Computed values

| crystal | space group | theory | result |
|---|---|---|---|
| CuSeS | P2/m | r2SCAN meta-GGA | electronic DOS at the Fermi energy 0.45 per eV per atom |
| Y4HfCo5 | P4/mmm | r2SCAN meta-GGA | 4d-projected electron count per Y site in the occupied bands 2.3; barycentre of the filled part of the Y 4d band referenced to the Fermi energy -1.75 eV; 5d-projected electron count per Hf site in the occupied bands 3.2; barycentre of the filled part of the Hf 5d band referenced to the Fermi energy -2.16 eV; 3d-projected electron count per Co site in the occupied bands 7.8; barycentre of the filled part of the Co 3d band referenced to the Fermi energy -1.73 eV |
| Rh3Ir5 | P4/mmm | r2SCAN meta-GGA | distance between nearest iridium atoms 2.68 Å; d_NN(Rh–Ir) 2.70 Å; distance between nearest rhodium atoms 2.70 Å |
| LaScCu2Ga2 | P-3m1 | r2SCAN meta-GGA | absorption cross section per unit volume of a small sphere in water from 400 to 700 nm 18 μm²/μm³; absorption cross section per unit volume of a small sphere in water from 700 to 1350 nm 7.3 μm²/μm³ |
| Y2Pd5Zn5 | Pmmm | r2SCAN meta-GGA | ⟨q_Bader⟩(Y) 1.79 e; ⟨q_Bader⟩(Pd) -0.79 e; ⟨q_Bader⟩(Zn) 0.07 e |
| Gd3O4Cl | Cmcm | r2SCAN meta-GGA | 5d-projected electron count per Gd site in the occupied bands 1.2; VBM-referenced center of mass of the occupied Gd 5d partial DOS -2.07 eV; 4f-projected electron count per Gd site in the occupied bands 7.1; VBM-referenced center of mass of the occupied Gd 4f partial DOS -2.03 eV; 2p-projected electron count per O site in the occupied bands 4.9; VBM-referenced center of mass of the occupied O 2p partial DOS -1.50 eV |
| Ba4Te3S | Pmmm | r²SCAN+rVV10 | theoretical direct gap E_g,dir with spin-orbit coupling included 1.65 eV |
| SrCa2Po3 | Immm | r²SCAN+rVV10 shifted to the HSE06 gap | RI (long-wavelength limit) 2.63; ε_inf 6.89; index of refraction at 589 nm 2.96; optical birefringence (λ → ∞) 0.001; Δn(589 nm) 0.003; energy at which direct absorption first reaches 1 per micrometre 2.46 eV |
| Ca2MgAl | Fm-3m | r2SCAN meta-GGA | interband imaginary permittivity ε″ at 3 eV 6.9; interband imaginary permittivity ε″ at 5 eV 2.4 |
| C21H17ClFN3O2 | P1 | r²SCAN+rVV10 | mean atoms-in-molecules (AIM) basin volume for C 9.7 Å^3; mean atoms-in-molecules (AIM) basin volume for H 6.3 Å^3; mean atoms-in-molecules (AIM) basin volume for O 18.8 Å^3; mean atoms-in-molecules (AIM) basin volume for N 12.1 Å^3; mean atoms-in-molecules (AIM) basin volume for Cl 31.3 Å^3; mean atoms-in-molecules (AIM) basin volume for F 16.0 Å^3 |
| Ba2Cu3O4F2 | I4/mmm | r²SCAN+U | m(O) 0.09 Bohr magnetons |
| Ir3Cu2 | R-3m | r2SCAN meta-GGA | ⟨q_Bader⟩(Ir) -0.19 e; ⟨q_Bader⟩(Cu) 0.28 e |